Crystal, Space group, Method, Remark, Relative energy E_rel (reference: Cmce structure) [meV/atom]
litharge-type OSn, -, SevenNet-0 (machine-learned potential), doubtful: it includes the strain energy of another functional's geometry, -112.2
Bi, "C2/m, monoclinic", WC, doubtful: it includes the strain energy of another functional's geometry, -14.00
SnBi, Pm-3m, PET-OMat-S (machine-learned potential), -, 73.44
Ga, "Fm-3m, cubic", SevenNet-0 (machine-learned potential), -, 20.27
alpha-quartz O2Si, -, PBEsol, -, -4.97